Simulation summary

Task: estimate the r2SCAN result for Mg2Zn2Cd2S4TeSe (Cm) (1 + 1 superlattice).
Answer: formation energy per atom -1.02 eV per atom

Task: estimate the RPA@r2SCAN result for rhombohedral ordered Sr0.5Ca0.5O (No. 166) (superlattice period 1 + 1).
Answer: formation energy per atom -3.11 eV per atom

Q: What does PET-OMAD-S (machine-learned potential) give for tetragonal RuPdBaSi2 (No. 119)?
A: The formation energy per atom is -0.67 eV per atom.

Task: estimate the r2SCAN result for CsLaCdS3 (Cmcm).
Answer: formation energy per atom -1.73 eV per atom

Task: estimate the PBEsol result for orthorhombic SiGe3C (No. 44).
Answer: formation energy per atom 0.36 eV per atom

Task: estimate the MS0 result for orthorhombic Zn2Mg2S2SeTe (No. 25) (superlattice period 1 + 1).
Answer: formation energy per atom -1.00 eV per atom

Task: estimate the SevenNet-0 (machine-learned potential) result for CoSnPb (P4/nbm) (2 + 2 superlattice).
Answer: formation energy per atom 0.05 eV per atom

Q: What does SOGGA give for Ni2CuAl3 (Cmmm) (remark: doubtful: it includes the strain energy of another functional's geometry)?
A: The formation energy per atom is -0.54 eV per atom.

Task: estimate the PBEsol result for Y8ON (C2) (1 + 1 superlattice).
Answer: formation energy per atom -0.84 eV per atom

Task: estimate the HSE06 result for tetragonal AlTiRu4Nb2 (No. 123) (superlattice period 1 + 1) (remark: doubtful: it includes the strain energy of another functional's geometry).
Answer: formation energy per atom -0.79 eV per atom

Q: What does MS-B86bl give for tetragonal RhCo4 (No. 87) (remark: doubtful: it includes the strain energy of another functional's geometry)?
A: The formation energy per atom is -0.02 eV per atom.

Q: What does OFR2 give for rhombohedral HgSbAs (No. 160) (remark: doubtful: it includes the strain energy of another functional's geometry)?
A: The formation energy per atom is 0.07 eV per atom.